Simulation summary

Within DD-r2SCAN, the B-P pair (B$_{\mathrm{Si}}$–P$_{\mathrm{Si}}$) in β-trisilicon tetranitride (lowest-energy configuration for each charge state) (remark: the supercell may bias an open shell's anisotropy; not checked against measurements) is found to have a ∂E^f/∂ε$_{biax}$, (001) plane, tensile ε > 0, q = +1, E$_{F}$ = VBM of 169 meV/%, a dE_f/dε for uniaxial stress ∥ [100] (ε > 0 in tension, q = +1, E$_{F}$ = E$_{VBM}$, min. over orientations) of 42 meV/% and a maximum strain derivative of the defect formation energy over orientations, uniaxial tension along [100], charge state +1, Fermi level at the VBM of 56 meV/%. Within DD-r2SCAN, a Rh-for-Ga substitution (Rh$_{\mathrm{Ga}}$) in indium gallium zinc oxide (InGaZnO$_{4}$) (P2/m) (chemically ordered cations, lowest-energy relaxed structure in each charge state) (remark: the supercell may bias an open shell's anisotropy; not checked against measurements) is found to have a ∂E^f/∂ε$_{biax}$, (001) plane, tensile ε > 0, q = +1, E$_{F}$ = VBM of -2 meV/% and a strain coefficient of the formation energy for uniaxial stress along [100], tension positive, charge state q = +1, E$_{F}$ = VBM of 27 meV/%. Os on Si's site in alpha-quartz SiO2 (P3221) (in its lowest form at each charge) was studied in r2SCAN (remark: the supercell may bias an open shell's anisotropy; not checked against measurements), where its ∂E^f/∂ε$_{biax}$, (001) plane, tensile ε > 0, q = +1, E$_{F}$ = VBM equals 16 meV/%, its dE_f/dε for uniaxial stress ∥ [100] (ε > 0 in tension, q = +1, E$_{F}$ = E$_{VBM}$, min. over orientations) equals -8 meV/% and its maximum strain derivative of the defect formation energy over orientations, uniaxial tension along [100], charge state +1, Fermi level at the VBM equals 14 meV/%. Within DD-r2SCAN, a vacancy of Al next to interstitial H in theta-Al2O3 (C2/m) (in its lowest form at each charge) (remark: the supercell may bias an open shell's anisotropy; not checked against measurements) is found to have a ∂E^f/∂ε$_{biax}$, (001) plane, tensile ε > 0, q = -1, E$_{F}$ = VBM of 191 meV/% and a strain coefficient of the formation energy for uniaxial stress along [100], tension positive, charge state q = -1, E$_{F}$ = VBM of 17 meV/%. Within DD-r2SCAN, Li on Ga's site in beta-Ga2O3 (C2/m) (in its lowest form at each charge) (remark: the supercell may bias an open shell's anisotropy; not checked against measurements) is found to have a ∂E^f/∂ε$_{biax}$, (001) plane, tensile ε > 0, q = -1, E$_{F}$ = VBM of -28 meV/% and a strain coefficient of the formation energy for uniaxial stress along [100], tension positive, charge state q = -1, E$_{F}$ = VBM of -10 meV/%. The Al-N pair (Al$_{\mathrm{In}}$–N$_{\mathrm{O}}$) in bixbyite diindium trioxide (lowest-energy configuration for each charge state) was studied in DD-r2SCAN (remark: the supercell may bias an open shell's anisotropy; not checked against measurements), where its (dE_f/dε_∥)_min over orientations, (001) biaxial strain, tension positive, q = 0 equals 78 meV/%, its largest (most positive or least negative) strain derivative of the formation energy among defect orientations, (001) biaxial tension, q = 0 equals 132 meV/%, its minimum ∂E$_{form}$/∂ε over orientations, uniaxial tension along [110] with lateral relaxation, charge state 0 equals 23 meV/% and its maximum ∂E$_{form}$/∂ε over orientations, uniaxial tension along [110] with lateral relaxation, charge state 0 equals 56 meV/%. Within HSE06, an Os-for-Zr substitution (Os$_{\mathrm{Zr}}$) in monoclinic zirconium(IV) oxide (lowest-energy configuration for each charge state) (remark: the supercell may bias an open shell's anisotropy; not checked against measurements) is found to have a ∂E^f/∂ε$_{biax}$, (001) plane, tensile ε > 0, q = +1, E$_{F}$ = VBM of 156 meV/% and a strain coefficient of the formation energy for uniaxial stress along [100], tension positive, charge state q = +1, E$_{F}$ = VBM of 43 meV/%. The As-vacancy pair (As$_{\mathrm{Ge}}$–V$_{\mathrm{Ge}}$) in rutile germanium(IV) oxide (P4$_{2}$/mnm) (lowest-energy configuration for each charge state) was studied in HSE06 (remark: the supercell may bias an open shell's anisotropy; not checked against measurements), where its ∂E^f/∂ε$_{biax}$, (001) plane, tensile ε > 0, q = -2, E$_{F}$ = VBM equals -162 meV/%, its dE_f/dε for uniaxial stress ∥ [100] (ε > 0 in tension, q = -2, E$_{F}$ = E$_{VBM}$, min. over orientations) equals -56 meV/% and its maximum strain derivative of the defect formation energy over orientations, uniaxial tension along [100], charge state -2, Fermi level at the VBM equals -33 meV/%. A Ti-for-Mg substitution (Ti$_{\mathrm{Mg}}$) in magnesium monoxide (MgO) (lowest-energy configuration for each charge state) was studied in HSE06 (remark: the supercell may bias an open shell's anisotropy; not checked against measurements), where its rate of change of formation energy with (001) in-plane biaxial tensile strain at charge 0 equals -53 meV/% and its dE_f/dε (uniaxial stress ∥ [110], tensile ε > 0, q = 0) equals -25 meV/%. The C-F pair (C$_{\mathrm{O}}$–F$_{\mathrm{O}}$) in monoclinic hafnium(IV) oxide (lowest-energy configuration for each charge state) was studied in DD-r2SCAN (remark: the supercell may bias an open shell's anisotropy; not checked against measurements), where its ∂E^f/∂ε$_{biax}$, (001) plane, tensile ε > 0, q = +2, E$_{F}$ = VBM equals -70 meV/% and its strain coefficient of the formation energy for uniaxial stress along [100], tension positive, charge state q = +2, E$_{F}$ = VBM equals 21 meV/%. Within HSEsol, a Ni-for-Y substitution (Ni$_{\mathrm{Y}}$) in cubic yttrium sesquioxide (Ia$\bar{3}$) (lowest-energy configuration for each charge state) (remark: the supercell may bias an open shell's anisotropy; not checked against measurements) is found to have a (dE_f/dε_∥)_min over orientations, (001) biaxial strain, tension positive, q = 0 of 89 meV/%, a largest (most positive or least negative) strain derivative of the formation energy among defect orientations, (001) biaxial tension, q = 0 of 162 meV/%, a minimum ∂E$_{form}$/∂ε over orientations, uniaxial tension along [110] with lateral relaxation, charge state 0 of 15 meV/% and a maximum ∂E$_{form}$/∂ε over orientations, uniaxial tension along [110] with lateral relaxation, charge state 0 of 116 meV/%. Within r2SCAN, the N-vacancy pair (N$_{\mathrm{O}}$–V$_{\mathrm{O}}$) in rutile tin(IV) oxide (lowest-energy configuration for each charge state) (remark: the supercell may bias an open shell's anisotropy; not checked against measurements) is found to have a ∂E^f/∂ε$_{biax}$, (001) plane, tensile ε > 0, q = +2, E$_{F}$ = VBM of 1 meV/% and a strain coefficient of the formation energy for uniaxial stress along [100], tension positive, charge state q = +2, E$_{F}$ = VBM of 0 meV/%. A vanadium-for-La substitution in hexagonal lanthanum sesquioxide (P$\bar{3}$m1) (lowest-energy configuration for each charge state) was studied in r2SCAN (remark: the supercell may bias an open shell's anisotropy; not checked against measurements), where its rate of change of formation energy with (001) in-plane biaxial tensile strain at charge 0 equals 164 meV/% and its dE_f/dε (uniaxial stress ∥ [100], tensile ε > 0, q = 0) equals 31 meV/%. Within DD-r2SCAN, a Ni-for-Si substitution (Ni$_{\mathrm{Si}}$) in disilicon dinitride oxide (Si$_{2}$N$_{2}$O) (Cmc2$_{1}$) (lowest-energy configuration for each charge state) (remark: the spin is unsure; the supercell may bias an open shell's anisotropy; not checked against measurements) is found to have a rate of change of formation energy with (001) in-plane biaxial tensile strain at charge 0 of -119 meV/% and a dE_f/dε (uniaxial stress ∥ [100], tensile ε > 0, q = 0) of -65 meV/%. A Fe-for-Hf substitution (Fe$_{\mathrm{Hf}}$) in hafnium zirconate (HfZrO$_{4}$) (Pc) (chemically ordered alloy, most stable configuration at every charge state) was studied in HSE06 (remark: the supercell may bias an open shell's anisotropy; not checked against measurements), where its ∂E^f/∂ε$_{biax}$, (001) plane, tensile ε > 0, q = -2, E$_{F}$ = VBM equals -38 meV/% and its strain coefficient of the formation energy for uniaxial stress along [100], tension positive, charge state q = -2, E$_{F}$ = VBM equals 29 meV/%. A Fe-for-Ti substitution (Fe$_{\mathrm{Ti}}$) in anatase titanium(IV) oxide (lowest-energy configuration for each charge state) was studied in r2SCAN (remark: the supercell may bias an open shell's anisotropy; not checked against measurements), where its ∂E^f/∂ε$_{biax}$, (001) plane, tensile ε > 0, q = -2, E$_{F}$ = VBM equals -172 meV/% and its strain coefficient of the formation energy for uniaxial stress along [100], tension positive, charge state q = -2, E$_{F}$ = VBM equals -70 meV/%.